Computed values

optB86b-vdW on r²SCAN geometries run on TiN (Fm-3m), dissolved Al, rich limits set by the pure elements or spontaneous vacancies, ignoring other compounds (remark: not checked against measurements) finished: equilibrium activation energy for diffusion by the interstitial mechanism, relative to its most stable site (Ti-rich limit) = 9.02 eV, equilibrium activation energy for diffusion by the interstitial mechanism, relative to its most stable site (N-rich limit) = 11.54 eV